When gold iron iodide (AuFeI₄) (space group I4̄) is calculated with HSE06 (remark: not the ground state), the magnetic moment is 0.83 μB per atom.

When copper chromium oxide (CuCrO₂) (space group Cmcm) is calculated with TASK, the magnetic moment is 0.00 μB per atom.

When tantalum niobium vanadium sulfide (Ta₂NbVS₈) (space group Pmm2) is calculated with r2SCAN+D3(BJ) (remark: doubtful), the magnetic moment is 0.03 μB per atom.

When the Ti-Cu compound TiCu₃ (space group Pm3̄m) is calculated with r2SCAN, the magnetic moment is 0.40 μB per atom.

When the Co-Ni compound Co₃Ni₅ (space group P2/m) is calculated with HSE06 (remark: doubtful: the cell isn't fully relaxed), the magnetic moment is 1.32 μB per atom.

We ran HSE06 on the Co-Ni-Cu-In compound CoNiCuIn (space group Pmmm) and found that its magnetic moment is 0.47 μB per atom.

When the Fe-Ir-Mg compound FeIr₂Mg₃ (space group P4/mmm) is calculated with r2SCAN (remark: not the ground state), the magnetic moment is 0.52 μB per atom.

We ran BLYP on ordered Fe₂Sb₀.₅As₀.₅ (space group Imma) and found that its magnetic moment is 1.46 μB per atom.

When the Zr-V-Ru compound Zr₃VRu₄ (space group Im3̄m) is calculated with r2SCAN, the magnetic moment is 0.19 μB per atom.

When VHfS₃Se (space group P3m1) is calculated with LDA (VWN), the magnetic moment is 0.17 μB per atom.

When yttrium iron sulfide (YFe₂S₃) (space group P3̄m1) is calculated with TM (remark: not the ground state), the magnetic moment is 1.15 μB per atom.

We ran PBEsol on L11 CuNi (space group R3̄m) (remark: doubtful) and found that its magnetic moment is 0.09 μB per atom.